Computed values

Task: estimate the DFT (PBEsol) result for a Zn_{i} center in 4H-silicon carbide (4H polytype, charge +2).
Answer: Zn-C bond length (4 nearest C atoms) 1.95 Å, stretching force constant between zinc and each of its 4 nearest carbon atoms 10.8 eV/Å², Zn-Si bond length (6 nearest Si atoms) 2.34 Å and stretching force constant between zinc and each of its 6 nearest silicon atoms 7.6 eV/Å²

Task: estimate the DFT (PBEsol) result for interstitial Zn in C (Fd-3m) (charge +2) (remark: from a small supercell, whose images affect the defect strongly).
Answer: Zn-C bond length (4 nearest C atoms) 1.74 Å, stretching force constant between zinc and each of its 4 nearest carbon atoms 29.2 eV/Å², 5th to 10th shortest Zn–C interatomic distance 1.92 Å and Zn–C stretching force constant for the 5th to 10th nearest C atoms 13.4 eV/Å²